LaYPt4Ga4 [P4mm] (-2% biaxial strain in the (001) plane) was studied in DFT (PBEsol), where its a equals 4.073 Å, its c lattice constant equals 10.97 Å, its density equals 11.74 g/cm3, its mean nearest-neighbour distance equals 2.622 Å, its min. Ga–1NN distance equals 2.435 Å and its longest Ga bond length in the first coordination shell equals 2.570 Å.